Computed values

HISS predicts that the (11-20) surface of BaRhTeO6 (space group P312) (5.2 Å film) has a calculated E$_{gap}$ of 3.01 eV.
r²SCAN+SOC predicts that substitutional gallium on the gold site (GaAu) (site 1 of 4) in tetragonal Mg$_2$Au$_9$Zn (space group No. 123) (site fraction 1/18) (remark: doubtful) has a substitution energy of 0.09 eV.
PET-OMat-S (machine-learned potential) gives La6Co2Pd (space group P-31m) an elastic tensor component C$_{44}$ of 5.61 GPa, an isotropic Poisson ratio (VRH) of 0.331, a polycrystalline P-wave velocity of 2.347 km s⁻¹, an aggregate shear-wave velocity V$_S$ of 1.180 km s⁻¹ and an elastic-constant Debye temperature T$_D$ of 123.3 K.
HSE06 hybrid DFT predicts that a tetragonal Ru$_3$Ir$_2$NiAl$_2$(110) slab (space group No. 123) (d$_{slab}$ = 3.9 Å) has an electronic density of states near the Fermi level (within about 0.2 eV) of 1.038 states/eV per atom.